DFT results

Bi₂RbO₂F₃ (No. 63) by r2SCAN => average volume per atom 16.9 Å^3/atom
VNa₃O₄ (No. 4) by r2SCAN => average volume per atom 13.7 Å^3/atom
ScAgS₂ (No. 160) by r²SCAN, of the electrons alone, at long wavelengths => refractive index n 2.728, Δn 0.082
SbSeBr (No. 62) by HSE06+D3 => heat of formation -0.46 eV/atom